[r2SCAN+rVV10] monoclinic KAuCdS2 in P2/c: mean atomic volume = 25.3 Å^3/atom
[MACE-MPA-0 (machine-learned potential)] tetragonal In8Ga in I4/mmm (remark: doubtful: it relaxed to a cell whose proportions differ from the given one's by over 8%): mean atomic volume = 26.2 Å^3/atom